Calculated properties

r2SCAN+rVV10 gives a neutral missing Pd atom (site 2 of 4) in FePd9Ag2 (P4/mmm, No. 123) (24-atom supercell, referenced to the pure elements) (remark: doubtful: it includes the strain energy of another functional's geometry) an E_form of 1.33 eV. DFT-HSE06 gives a Te-for-S substitution in RbTlS (P3m1, No. 156) (1 out of 9) an energy of substitution of 0.06 eV. DFT-PBEsol gives a neutral missing Zr atom in ZrMnPt2 (I4/mmm, No. 139) (calculated in a cell of 32 atoms) a density of states within about 0.4 eV of the Fermi energy of 0.671 states/eV per atom, a spin polarization ratio near the Fermi energy of -39.18 %, a net spin magnetisation per cell of 29.97 Bohr magnetons and a maximum site-projected spin moment of 3.771 Bohr magnetons. PET-OMat-S (machine-learned potential) predicts that In3Se4 (C2/m, No. 12) has a formation enthalpy of -0.47 eV atom⁻¹.